formula & system & functional & remark & result \\
\hline
defect complex of an O vacancy and 2 N substituted for 2 adjoining O in the vicinity of the a-SiO$_2$–a-InGaZnO$_4$ interface (structural model 2) & z = 6.6 Å into amorphous InGaZnO$_4$, with z = 0 at interface 1 & HISS & one site in one model; one charge is only metastable; the defect moves or rebonds away from this site; an unsure charge correction; the same calculation in HSE06 missed its lab check & (+2/+1) charge transition level above the a-InGaZnO$_4$ VBM 5.04 eV \\
gas-phase dissociative electron attachment e⁻ + RhCp(CNMe) → Rh(CNMe)⁻ + Cp & CNMe: methyl isocyanide & PBE0-D3(BJ)//ωB97X-D3(BJ) & not checked against measurements; a ground state's spin is unsure & 0 K thermochemical limit for the reaction 2.21 eV \\
an adlayer of NH on Si-terminated IrSi(011) (axes b < a < c) & 1.57 nm² cell & rev-vdW-DF2 & the surface itself rearranges; the thin slab's top layer has slid & Φ at 13.3 adsorbates per nm² 4.12 eV; q$_{Bader}$ per adsorbate (average, 13.3 nm⁻²) -1.13 e \\
Ir(111): IrO(acac)* -> IrO* + acac* & acac: acetylacetonate & harmonic transition-state theory on r2SCAN+rVV10//rev-vdW-DF2 & the same calculation in rev-vdW-DF2 missed its lab check on barriers; DFT didn't follow the whole path; the saddle is mainly another motion than the bond's breaking & log10 of the rate constant of the forward reaction in s⁻¹ at 200 °C 7.4; log10 of the rate constant of the forward reaction in s⁻¹ at 300 °C 8.3; log10 of the rate constant of the forward reaction in s⁻¹ at 400 °C 9.0; log10(k$_{rev}$/s⁻¹) at 300 °C, per site at unit coverages 3.5 \\
the gas-phase dissociative ionization e⁻ + IrHF3 → IrHF2⁺ + F + 2 e⁻ & - & r2SCAN-D4//ωB97X-D3(BJ) & not checked against measurements & 0 K thermochemical limit for the reaction 13.22 eV \\
gas-phase reaction BiH3 → BiH2 + H & - & ωB97M(2)//PBE0-D3(BJ) & not checked against measurements & bond strength as the dissociation enthalpy at T = 298 K 245.0 kJ mol⁻¹ \\
am-HfO$_2$ with a surface OH concentration of 6.7 per nm² & C atom (bonded to H, O and C) of intact adsorbed benzaldehyde, at a coverage of 0.84/nm² & PBEsol ΔSCF on r2SCAN+rVV10 geometries & its lab check passed, but had no case like this; one small patch, and a learned potential made the glass; less sure, as electrons probably drifted into a level that the hole pulls down & C 1s core-electron binding energy (CEBE) from the adsorbate-free substrate's vacuum level on a scale anchored to one measured line 291.82 eV \\
dissociation of adsorbed SiH$_3$OCH$_3$ into SiH$_2$OCH$_3$* and H* on Si-terminated NbSi$_2$(10$\bar{1}$2) & - & harmonic transition-state theory on rev-vdW-DF2 & this method missed its lab check on barriers & log10 of the rate constant of the forward reaction in s⁻¹ at 200 °C 13.0; log10 of the rate constant of the forward reaction in s⁻¹ at 300 °C 13.1; log10 of the rate constant of the forward reaction in s⁻¹ at 400 °C 13.1; log10 of the fraction of gas-phase collisions with the surface that lead to reaction at 300 °C 0.0 \\
reaction of TiF$_4$ with SiHCl$_3$ to form Ti(SiCl$_3$)F$_3$ and HF in the gas phase & - & ωB97X-D3(BJ) & - & reacting Ti-F bond length in reactant 1 1.74 Å; BO_Mayer(Ti–F) of the reacting bond in reactant 1 0.98; atomic charge of Ti in the first reactant from Hirshfeld population analysis 0.84 e; length of the hydrogen–silicon bond that reacts in the second reactant 1.47 Å; MBO of the reacting H–Si bond in reactant 2 0.94 \\
bare (0001) face of ruthenium & reaction HfCp2Cl2 → C10H9Cl2Hf* + H* (by C-H scission; HfCp2Cl2 = dichlorobis(cyclopentadienyl)hafnium) at a full inhibitor layer of acetic acid (bound by AcOH → C2H3O2* + ½ H2; 7.6 per nm²), 10 Pa gas pressure, 1.57 nm² cell & transition-state theory on rev-vdW-DF2//r2SCAN+rVV10 & not checked against measurements; a surface atom is drawn up, over an unknown barrier; from a constrained structure, not a true saddle; the final products' energy is unknown; with estimated vibrations & log10 of the net rate per site in s⁻¹ at 150 °C, ignoring competing reactions -69.6; log10 of the net rate per site in s⁻¹ at 250 °C, ignoring competing reactions -56.6; log10 of the net rate per site in s⁻¹ at 350 °C, ignoring competing reactions -47.8 \\
bare Co(0001) & reaction [C2H5O]* + MoO2Cl2 → Cl* + [C2H5O]MoO2Cl at a full inhibitor layer of ethanol (bound by EtOH → C2H5O* + ½ H2; 5.4 per nm²), 1.47 nm² cell & r2SCAN+rVV10 & not checked against measurements & ΔE, separated reactants → adsorbed products -2.07 eV \\
Nd substituting for Al at the 180° domain wall on (11$\bar{2}$0) in wurtzite AlN & armchair inversion domain boundary, defect charge state 0, one defect per 107 Å² of wall area, wall kept planar as it moves & r2SCAN on r2SCAN+rVV10 geometries & not checked against measurements & barrier to the wall stepping through the defect in the more favorable direction 1.875 eV; activation energy for the domain wall to step through the defect (harder direction) 1.875 eV; overall DW propagation barrier across the defect site (easier direction) 2.247 eV; overall activation energy for the domain wall to cross the defect, harder direction 2.247 eV; E$_b$ of the pristine domain wall (same wall area) 2.048 eV \\
reaction Mo(PhEt)2* → Mo(PhEt)* + PhEt* on Mo(110) & PhEt: ethylbenzene & optB88-vdW//rev-vdW-DF2 & this method puts whole depositions too far uphill & surface reaction energy ΔE, each adsorbate in its own cell -3.21 eV \\
chlorine-covered rutile TiO$_2$(110) with 2.6 on-top and 2.6 bridge-site Cl atoms per nm² & etch step *TiCl + HCl(g) → *TiCl-Cl + H (on 1 O) (HCl splitting its H-Cl bond), 1.15 nm^2 surface supercell & RPBE//r2SCAN+rVV10 & not checked against measurements; includes the strain of a crowded layer; other bonds change too; sensitive to the slab's thickness; the product isn't quite the equation's & ΔE from the separated reactants to the product -0.09 eV \\
amorphous SiO$_2$ film surface with an areal OH density of 4.1/nm² & reaction OH* + PhCOOH → C7H5O2* + H2O (PhCOOH = benzoic acid), 10 Pa gas pressure, 1.45 nm² cell & transition-state theory on HSE06-D3(BJ)//r2SCAN+rVV10 & not checked against measurements; one patch of a glass that a learned potential made; the slab has a lower form; with estimated vibrations & Arrhenius activation energy for product desorption into the gas phase at 250 °C 0.56 eV; log10 k$_{des}$ (k$_{des}$ in s⁻¹) for the gaseous product at 250 °C 10.0 \\
N on S's site in free-standing monolayer 1T-ZrS2 & - & r2SCAN+rVV10 + SOC & a shallow level, mostly set by the cell's size; depends on the cell's size; one charge is never the lowest in HSE06 (negative U); such values missed their lab check & charge-state transition level (0/-) referenced to the VBM 0.18 eV; charge-state transition level (0/-) under the CBM 1.32 eV; charge-state transition energy E(0/-1) on the absolute vacuum scale -6.58 eV \\
the gas-phase dissociative electron attachment e⁻ + Ru(OMe) → Ru + OCH3⁻ & - & B2GP-PLYP-D3(BJ)//ωB97X-D3(BJ) & not checked against measurements; an atom's spin-orbit lowering may be too small & 0 K thermochemical limit for the reaction 1.28 eV \\
amorphous indium-zinc oxide (1:1 In:Zn) & Zn atom (bonded to 4 O; 3.13 Å from the defect) at an O vacancy (charge +2; the missing O was bonded to 2 In and 1 Zn; nearest metals In at 2.1 Å, Zn at 2.2 Å, In at 2.3 Å, Zn at 2.9 Å and In at 2.9 Å) & HSE06 on r2SCAN geometries & such values missed their lab check; a learned potential made the glass & C_Q(⁶⁷Zn) 18.5 MHz \\
Cl atom elimination from InCl$_2$(NC$_4$H$_8$) upon gas-phase electron capture to leave the InCl(NC$_4$H$_8$)⁻ anion & ligand: pyrrolidino & B2GP-PLYP-D3(BJ)//ωB97X-D3(BJ) & not checked against measurements & 0 K thermochemical limit for the reaction 1.09 eV \\
glassy InGaZnO$_4$ & In atom (neighbours O at 2.09, 2.09, 2.21 and 2.27 Å; nearest metal In at 3.10 Å; 1.9 Å from the defect) with the most spin in its sphere at an O vacancy (charge +1; the missing O was bonded to 2 In and 1 Zn; nearest metals In at 1.9 Å, In at 2.2 Å, Zn at 2.5 Å, Ga at 3.4 Å and Ga at 3.6 Å) & DFT-r2SCAN & not checked against measurements; a learned potential made the glass; this method's Ga and In couplings were 30 to 70% too small in two measured radicals; the isotropic part lacks core polarization; this form is never the stable one in HSE06 & a$_{iso}$(¹¹⁵In) 3571 MHz; ¹¹⁵In HFCC (smallest-magnitude principal component) 3495 MHz; principal ¹¹⁵In hyperfine coupling constant of intermediate magnitude 3502 MHz; largest-magnitude eigenvalue of the In-115 hyperfine matrix 3717 MHz \\
amorphous Si3N4 with 4.3 NH2 and 4.3 NH per nm² & reaction N-H* + Hf(OiPr)4 → N-Hf(OiPr)3* + iPrOH (Hf(OiPr)4 = tetraisopropoxohafnium) at a full inhibitor layer of acetylacetone (enol) (bound by Hacac + NH2* → C5H7O2* + NH3; 3.4 per nm²), 1.16 nm² cell, gas at 10 Pa & transition-state theory on ωB97M-V//r2SCAN+rVV10 & not checked against measurements; crowded by its periodic images; from a constrained structure, not a true saddle; its edge-sharing tetrahedra may be unusually reactive; one patch of a glass that a learned potential made; the slab has a lower form; with estimated vibrations & activation energy for reaction out of the adsorbed state from the Arrhenius equation at 250 °C 5.34 eV; log k (base 10, k in s⁻¹) for the surface reaction from the adsorbed state at 250 °C -38.3 \\
bare (110) face of tungsten & reaction Mo(CO)6 → Mo(CO)5* + CO* at a full inhibitor layer of (dimethylamino)trimethylsilane (bound by SiMe3(NMe2) → SiC5H14N* + ½ H2; 2.0 per nm²), less one molecule per cell,, 10 Pa gas pressure, 1.48 nm² cell & transition-state theory on rev-vdW-DF2//r2SCAN+rVV10 & not checked against measurements; an upper limit; other bonds change too; with estimated vibrations & log10 of the net rate per site in s⁻¹ at 150 °C, ignoring competing reactions 4.2; log10 of the net rate per site in s⁻¹ at 250 °C, ignoring competing reactions 4.2; log10 of the net rate per site in s⁻¹ at 350 °C, ignoring competing reactions 4.1 \\
gas-phase reaction WOF4(NH2Me) → WOF4 + MeNH2 & - & a collision-limit estimate on PBE0-D3(BJ) & not checked against measurements & log10 of an upper bound on the high-pressure rate constant in s⁻¹ at 200 °C 5.7; log10 of an upper bound on the high-pressure rate constant in s⁻¹ at 300 °C 7.8; log10 of an upper bound on the high-pressure rate constant in s⁻¹ at 400 °C 9.3 \\
gas-phase reaction TaEtF4 → TaHF4 + C2H4 & - & transition-state theory on ωB97M(2)//PBE0-D3(BJ) & not checked against measurements; the saddle lies below the separated products & log10 k$_{uni}$ (s⁻¹) in the high-pressure limit at 200 °C -3.5; log10 k$_{uni}$ (s⁻¹) in the high-pressure limit at 300 °C -0.7; log10 k$_{uni}$ (s⁻¹) in the high-pressure limit at 400 °C 1.3 \\